{"compound": "4H-SiC", "system": "In diffusing interstitially, q=+1", "method": "r2SCAN", "remark": "this method missed its lab check", "E_m in the (0 0 1) plane [eV]": 3.24}
{"compound": "orthorhombic SrCuO2", "system": "Sr vacancy migration, ion charge: 2, path: the easiest", "method": "HSE06 on a learned potential's paths", "migration barrier [eV]": 1.33}
{"compound": "ordered ferroelectric HfZrO4", "space_group": "Pc, monoclinic", "system": "Mg diffusing interstitially, q=+2", "method": "r2SCAN", "migration barrier E_m in the [1 0 0] direction [eV]": 2.37, "upper limit of the migration energy within the (0 1 0) plane [eV]": 2.82, "activation barrier for 3D migration (upper bound) [eV]": 3.44}
{"compound": "rock-salt MgO", "space_group": "Fm-3m, cubic", "system": "C diffusing interstitially, q=0, unpaired electrons: 2", "method": "r2SCAN", "E_m (3D) [eV]": 2.91}